First-principles data

At the PBEsol level, a neutral Si-on-Ge antisite in SrRhGe2Si [I4mm] (25-atom cell) shows an average DOS within approximately ±0.4 eV of the Fermi level of 0.373 states/eV per atom.

According to r2SCAN+rVV10, Co2VMg [P4/mmm, no. 123] has an average DOS within approximately ±0.4 eV of the Fermi level of 0.529 states/eV per atom, a spin polarization around the Fermi energy of 30.00 % and a highest spin moment of any atom of 1.083 μ_B.

At the r2SCAN level, the point defect O_{N} (next to 2 Nb and 4 Ti) in Nb2Ti3C2N3 [I4/mmm, no. 139] (1 out of 15) shows an average DOS within approximately ±0.4 eV of the Fermi level of 0.378 states/eV per atom.

At the HSE06 level, a neutral Ag-on-Pd antisite in Ca2Pd3Ag [R-3m] (24-atom cell) shows an average DOS within approximately ±0.4 eV of the Fermi level of 0.296 states/eV per atom.